DFT results

Compound	Case	Functional	Remark	Result
O vacancy plus added H and F near the interface between amorphous SiO₂ and the amorphous InGaZnO₄ beneath it	z = 1.6 Å into amorphous SiO₂, with z = 0 at interface 1	hybrid DFT (HSE06)	one site in one model; one charge is only metastable; includes a wider rearrangement of the stack; this method missed its lab check	ε(+2/0) − E_VBM, a-InGaZnO₄ 3.61 eV
bare (100)-oriented germanium surface with asymmetric dimers in a primitive (2×2) pattern	C atom (bonded to H and 2 C) of intact adsorbed pyrrole, coverage = 0.78/nm2	r2SCAN ΔSCF on r2SCAN+rVV10 geometries	less sure, as electrons probably drifted into a level that the hole pulls down	EB(C 1s) (adsorbate-free surface E_vac = 0, calibrated to one experimental line) 289.55 eV
B(CH₂CH₃)₂(CH₃) + Zn(C₂H₅)₂ → B(CH₂CH₃)₃ + Zn(C₂H₅)(CH₃) TS (ligand exchange, gas phase)	singlet pathway, elementary step 1 of 2	ωB97X-D3(BJ)	-	magnitude of the imaginary vibrational frequency 199 1/cm; overall charge on the first reactant's atoms by Hirshfeld (stockholder) partitioning -0.15 e
clean InP(110) surface after uptake of 2.7 Br atoms/nm²	surface area of 1.47 nm² per cell	r2SCAN+rVV10	a rebuilt layer, which a real surface needn't reach; this method missed its lab check on level shifts	E_vac(modified) − E_vac(unmodified), each relative to the potential deep in the slab 0.89 eV